Computed values

When La1 Pd1 Sb2 (space group P4/nmm) is calculated with r2SCAN+rVV10, the absorption of a small sphere in water (400 to 700 nm) is 20 μm²/μm³ and the absorption of a small sphere in water (700 to 1350 nm) is 6.4 μm²/μm³.
We ran r2SCAN on La3Ru (space group Cmcm) and found that its absorption of a small sphere in water (400 to 700 nm) is 15 μm²/μm³ and its absorption of a small sphere in water (700 to 1350 nm) is 5.1 μm²/μm³.
When Ag5 Al5 Y2 (space group Pmmm) is calculated with r2SCAN, the absorption of a small sphere in water (400 to 700 nm) is 13 μm²/μm³ and the absorption of a small sphere in water (700 to 1350 nm) is 7.2 μm²/μm³.
We ran r2SCAN on tetragonal Mo2B (space group I4/mcm) and found that its absorption of a small sphere in water (400 to 700 nm) is 9.9 μm²/μm³ and its absorption of a small sphere in water (700 to 1350 nm) is 4.9 μm²/μm³.
When B1 Co3 Y1 Zn1 (space group P6/mmm) is calculated with r2SCAN, the absorption of a small sphere in water (400 to 700 nm) is 18 μm²/μm³ and the absorption of a small sphere in water (700 to 1350 nm) is 5.3 μm²/μm³.
When Rh3 Ti2 Zn1 (space group P4/mmm) is calculated with r2SCAN, the absorption of a small sphere in water (400 to 700 nm) is 8.3 μm²/μm³ and the absorption of a small sphere in water (700 to 1350 nm) is 5.3 μm²/μm³.
When ordered W0.625Mo0.375 (space group P4/mmm) is calculated with r2SCAN, the absorption of a small sphere in water (400 to 700 nm) is 9.6 μm²/μm³ and the absorption of a small sphere in water (700 to 1350 nm) is 5.3 μm²/μm³.
When Al9 Ba1 Ir1 (space group P63/mmc) is calculated with r2SCAN, the absorption of a small sphere in water (400 to 700 nm) is 11 μm²/μm³ and the absorption of a small sphere in water (700 to 1350 nm) is 3.6 μm²/μm³.
When B5 In1 Ir6 (space group C2/m) is calculated with r2SCAN, the absorption of a small sphere in water (400 to 700 nm) is 12 μm²/μm³ and the absorption of a small sphere in water (700 to 1350 nm) is 4.8 μm²/μm³.
We ran r2SCAN+rVV10 on At2 Br1 Zr1 (space group Cmcm) and found that its absorption of a small sphere in water (400 to 700 nm) is 4.4 μm²/μm³ and its absorption of a small sphere in water (700 to 1350 nm) is 9.3 μm²/μm³.
When Pt1 Rh5 Te8 (space group F-43m) is calculated with r2SCAN, the absorption of a small sphere in water (400 to 700 nm) is 15 μm²/μm³ and the absorption of a small sphere in water (700 to 1350 nm) is 6.3 μm²/μm³.
We ran r2SCAN on Al2 Er1 Ge2 (space group P-3m1) and found that its absorption of a small sphere in water (400 to 700 nm) is 11 μm²/μm³ and its absorption of a small sphere in water (700 to 1350 nm) is 7.6 μm²/μm³.
We ran r2SCAN on Ba2 Cu3 Ni1 Si2 (space group P3m1) and found that its absorption of a small sphere in water (400 to 700 nm) is 28 μm²/μm³ and its absorption of a small sphere in water (700 to 1350 nm) is 6.0 μm²/μm³.
We ran r2SCAN+rVV10 on As2 Sr1 Zr1 (space group R3m) and found that its absorption of a small sphere in water (400 to 700 nm) is 15 μm²/μm³ and its absorption of a small sphere in water (700 to 1350 nm) is 5.3 μm²/μm³.
When A15 V3Au is calculated with r2SCAN, the absorption of a small sphere in water (400 to 700 nm) is 12 μm²/μm³ and the absorption of a small sphere in water (700 to 1350 nm) is 3.3 μm²/μm³.
When Ge2 Sc1 Zn2 (space group Cmcm) is calculated with r2SCAN, the absorption of a small sphere in water (400 to 700 nm) is 10 μm²/μm³ and the absorption of a small sphere in water (700 to 1350 nm) is 4.2 μm²/μm³.
We ran r2SCAN on Ti2Ru3Si (space group Cmmm) and found that its absorption of a small sphere in water (400 to 700 nm) is 6.0 μm²/μm³ and its absorption of a small sphere in water (700 to 1350 nm) is 1.7 μm²/μm³.
We ran r2SCAN on Co1 Cu1 La2 (space group P4/mmm) and found that its absorption of a small sphere in water (400 to 700 nm) is 14 μm²/μm³ and its absorption of a small sphere in water (700 to 1350 nm) is 7.0 μm²/μm³.
When Si4 Ta3 Zr2 (space group P21/c) is calculated with r2SCAN, the absorption of a small sphere in water (400 to 700 nm) is 15 μm²/μm³ and the absorption of a small sphere in water (700 to 1350 nm) is 5.0 μm²/μm³.
We ran r2SCAN on Cr4 Mn1 Nb5 (space group P4/mmm) and found that its absorption of a small sphere in water (400 to 700 nm) is 7.8 μm²/μm³ and its absorption of a small sphere in water (700 to 1350 nm) is 5.0 μm²/μm³.
We ran r2SCAN on NdRuSi3 (space group I4mm) and found that its absorption of a small sphere in water (400 to 700 nm) is 13 μm²/μm³ and its absorption of a small sphere in water (700 to 1350 nm) is 4.3 μm²/μm³.
When Au1 Mg2 Si1 Sr1 (space group I4mm) is calculated with r2SCAN, the absorption of a small sphere in water (400 to 700 nm) is 16 μm²/μm³ and the absorption of a small sphere in water (700 to 1350 nm) is 7.6 μm²/μm³.
When Al3 Co1 Pd2 (space group P4/mmm) is calculated with r2SCAN, the absorption of a small sphere in water (400 to 700 nm) is 26 μm²/μm³ and the absorption of a small sphere in water (700 to 1350 nm) is 4.9 μm²/μm³.
We ran r2SCAN+U on Sr2CrReO6 (space group Fm-3m) and found that its absorption of a small sphere in water (400 to 700 nm) is 2.8 μm²/μm³ and its absorption of a small sphere in water (700 to 1350 nm) is 2.6 μm²/μm³.
When Ag1 Ga3 (space group Pmm2) is calculated with r2SCAN, the absorption of a small sphere in water (400 to 700 nm) is 5.3 μm²/μm³ and the absorption of a small sphere in water (700 to 1350 nm) is 2.1 μm²/μm³.
We ran r2SCAN on Ba1 Cu1 La1 Si3 (space group Fmmm) and found that its absorption of a small sphere in water (400 to 700 nm) is 12 μm²/μm³ and its absorption of a small sphere in water (700 to 1350 nm) is 6.2 μm²/μm³.
We ran r2SCAN on Al1 C2 Se1 Zr4 (space group P-6m2) and found that its absorption of a small sphere in water (400 to 700 nm) is 16 μm²/μm³ and its absorption of a small sphere in water (700 to 1350 nm) is 5.9 μm²/μm³.
We ran r2SCAN on Al3 Ir2 Mg2 (space group C2/m) and found that its absorption of a small sphere in water (400 to 700 nm) is 19 μm²/μm³ and its absorption of a small sphere in water (700 to 1350 nm) is 6.6 μm²/μm³.
We ran r2SCAN+rVV10 on La4As2N2Se (space group C2/m) and found that its absorption of a small sphere in water (400 to 700 nm) is 5.6 μm²/μm³ and its absorption of a small sphere in water (700 to 1350 nm) is 1.4 μm²/μm³.
When Al1 Cu1 Ni1 Zn1 (space group F-43m) is calculated with r2SCAN, the absorption of a small sphere in water (400 to 700 nm) is 21 μm²/μm³ and the absorption of a small sphere in water (700 to 1350 nm) is 4.1 μm²/μm³.
We ran r2SCAN on LaSn5 (space group Immm) and found that its absorption of a small sphere in water (400 to 700 nm) is 10 μm²/μm³ and its absorption of a small sphere in water (700 to 1350 nm) is 2.9 μm²/μm³.
We ran r2SCAN on Al1 Pt7 Si2 (space group I4/mmm) and found that its absorption of a small sphere in water (400 to 700 nm) is 13 μm²/μm³ and its absorption of a small sphere in water (700 to 1350 nm) is 4.2 μm²/μm³.